Simulation summary

We ran PBE on WC-type VN and found that its formation enthalpy is -1.16 eV/atom. In experiments on VN (cubic, Fm-3m), the formation enthalpy is -217.1 kJ/mol (298 K). We ran MACE-MPA-0 (machine-learned potential) on Si7C in Cm and found that its formation enthalpy is 0.19 eV/atom.